{"formula": "NbCr2Se6", "sg": "C2/m", "case": "neutral Cr vacancy, 27-atom cell", "xc": "hybrid DFT (HSE06)", "total spin magnetic moment of the cell [μ_B]": 13.52, "maximum local spin moment [μ_B]": 3.094}
{"formula": "NaYCo₄O₈", "sg": "F4̄3m", "case": "neutral Co vacancy, 28-atom simulation cell", "xc": "DFT (PBEsol)", "total spin magnetic moment of the cell [μ_B]": 3.002, "maximum local spin moment [μ_B]": 0.521}
{"formula": "pyrite-type magnesium dioxide", "case": "Br substituting for O, site fraction 1/32", "xc": "SOGGA", "total spin magnetic moment of the cell [μ_B]": 1, "maximum local spin moment [μ_B]": 0.463}
{"formula": "yttrium monoaluminate", "sg": "R3̄c", "case": "neutral Al vacancy, 40-atom simulation cell", "xc": "TM", "total spin magnetic moment of the cell [μ_B]": 3.001, "maximum local spin moment [μ_B]": 0.311}
{"formula": "YTl₂InBr₆", "sg": "R3", "case": "Cd substituting for In, site fraction 1/4", "xc": "DFT-LDA", "remark": "doubtful", "total spin magnetic moment of the cell [μ_B]": 0.000, "maximum local spin moment [μ_B]": 0.000}
{"formula": "B6P3AsSb2", "sg": "Cm", "case": "Se substituting for Sb (site 2 of 2), 1 in 12", "xc": "PBE0-1/3", "remark": "doubtful", "total spin magnetic moment of the cell [μ_B]": 0.500, "maximum local spin moment [μ_B]": 0.155}
{"formula": "ordered Mg₀.₇₅Zn₀.₂₅O", "sg": "R3m", "case": "N substituting for O (site 1 of 8), dopant: N, 4.17%", "xc": "DFT-LDA", "total spin magnetic moment of the cell [μ_B]": 1, "maximum local spin moment [μ_B]": 0.473}
{"formula": "MnBi₂Se₄", "sg": "I4₁/amd", "case": "neutral Se-on-Bi antisite defect, 28-atom simulation cell", "xc": "RS-DDH", "remark": "doubtful", "total spin magnetic moment of the cell [μ_B]": 1}
{"formula": "wurtzite-stannite Ag₂HgSnS₄", "case": "Bi substituting for Sn, site fraction 1/4", "xc": "DFT (r2SCAN)", "total spin magnetic moment of the cell [μ_B]": 0.997, "maximum local spin moment [μ_B]": 0.169}
{"formula": "Mg3Cd3S2Se4", "sg": "P3m1", "case": "As substituting for S (next to 4 Mg), 1 in 8", "xc": "DFT (PBEsol)", "total spin magnetic moment of the cell [μ_B]": 1, "maximum local spin moment [μ_B]": 0.361}
{"formula": "2H-tungsten(IV) sulfide", "case": "Zn substituting for W, site fraction 1/8", "xc": "TASK", "remark": "doubtful: the moment doesn't fit the electron count, so bands are partly filled on this k-mesh", "total spin magnetic moment of the cell [μ_B]": 0.563, "maximum local spin moment [μ_B]": 0.161}
{"formula": "MgCdZnO₃", "sg": "P6₃mc", "case": "neutral Zn vacancy, 48-atom simulation cell", "xc": "DFT (PBEsol)", "remark": "doubtful: the moment doesn't fit the electron count, so bands are partly filled on this k-mesh", "total spin magnetic moment of the cell [μ_B]": 0.945, "maximum local spin moment [μ_B]": 0.345}
{"formula": "ordered CaGe₀.₅Si₀.₅N₂", "sg": "I4̄", "case": "Bi substituting for Si, site fraction 1/4", "xc": "DFT (PBEsol)", "total spin magnetic moment of the cell [μ_B]": 0.963, "maximum local spin moment [μ_B]": 0.139}
{"formula": "HfTi₂SiO₈", "sg": "P2/m", "case": "neutral O vacancy (next to 2 Hf and 1 Ti), 48-atom simulation cell", "xc": "DFT (PBEsol)", "remark": "doubtful: the moment doesn't fit the electron count, so bands are partly filled on this k-mesh", "total spin magnetic moment of the cell [μ_B]": 0.731, "maximum local spin moment [μ_B]": 0.048}
{"formula": "Rb₃BiF₆", "sg": "R3", "case": "neutral O interstitial defect, 30-atom simulation cell", "xc": "DFT (r2SCAN)", "total spin magnetic moment of the cell [μ_B]": 2, "maximum local spin moment [μ_B]": 1.154}
{"formula": "Cd₂Zn₄S₃Te₃", "sg": "P3m1", "case": "In substituting for Cd (next to 3 S and 1 Te), site fraction 1/8", "xc": "r²SCAN+rVV10", "remark": "doubtful: the moment doesn't fit the electron count, so bands are partly filled on this k-mesh", "total spin magnetic moment of the cell [μ_B]": 0.778, "maximum local spin moment [μ_B]": 0.138}
{"formula": "ordered W₀.₂₅Mo₀.₇₅S₀.₂₅Se₁.₇₅", "sg": "P3m1", "case": "Bi substituting for Mo (site 1 of 3), site fraction 1/12", "xc": "rVV10", "remark": "doubtful: the moment doesn't fit the electron count, so bands are partly filled on this k-mesh", "total spin magnetic moment of the cell [μ_B]": 1.141, "maximum local spin moment [μ_B]": 0.113}
{"formula": "Hf₃Sn₂S₅Se₅", "sg": "P3m1", "case": "Cr substituting for Sn (site 2 of 2), site fraction 1/6", "xc": "rVV10", "total spin magnetic moment of the cell [μ_B]": 2.035, "maximum local spin moment [μ_B]": 2.296}
{"formula": "AgAlO2", "sg": "P63/mmc", "case": "Pt substituting for Al, 1 in 8", "xc": "DFT-LDA", "remark": "doubtful", "total spin magnetic moment of the cell [μ_B]": 0.186, "maximum local spin moment [μ_B]": 0.074}
{"formula": "NaCuTiS₃", "sg": "Pnma", "case": "Ni substituting for Cu, site fraction 1/8", "xc": "vdW-DF2", "remark": "doubtful", "total spin magnetic moment of the cell [μ_B]": 0.274, "maximum local spin moment [μ_B]": 0.176}
{"formula": "Mg2AgInSe4", "sg": "I-42m", "case": "Au substituting for Mg, 6.25% Au", "xc": "MS-B86bl", "total spin magnetic moment of the cell [μ_B]": 1, "maximum local spin moment [μ_B]": 0.210}
{"formula": "ordered AlP₀.₂₅As₀.₇₅", "sg": "P4̄m2", "case": "Ge substituting for P, site fraction 1/4", "xc": "DFT (PBEsol)", "remark": "doubtful", "total spin magnetic moment of the cell [μ_B]": 0.193, "maximum local spin moment [μ_B]": 0.042}
{"formula": "CsHPtF₆", "sg": "C2", "case": "Fe substituting for Pt, site fraction 1/4", "xc": "DFT (PBEsol)", "total spin magnetic moment of the cell [μ_B]": 4, "maximum local spin moment [μ_B]": 2.999}
{"formula": "rocksalt stannous telluride", "sg": "Fm3̄m", "case": "Rh substituting for Sn, site fraction 1/16", "xc": "DFT (PBEsol)", "remark": "doubtful", "total spin magnetic moment of the cell [μ_B]": 1.003}